DFT results

HSE predicts that cubic In1 Ir1 Mg1 Zr1 (F-43m) has a computed band gap of 1.11 eV.